Simulation summary

| Compound | Symmetry | Theory | Formation energy per atom [eV atom⁻¹] |
|---|---|---|---|
| ScZr4Co2Ni3Sn5 | C2, monoclinic | r²SCAN | -0.60 |
| CsNb14P7S14 | P-6, hexagonal | r²SCAN+rVV10 | -1.21 |
| CaMnSiO5 | C2/c, monoclinic | B3LYP | -2.73 |
| YThRu2 | Amm2, orthorhombic | r²SCAN | -0.30 |